Q: What does r2SCAN+rVV10 give for the (-122) surface of CuBe3AlTe5 in P1?
A: The surface energy is 0.57 J/m2.

Q: What does r2SCAN give for the (10-12) surface of Mg2Ir3Sb in P-3m1?
A: The surface energy is 1.38 J/m2.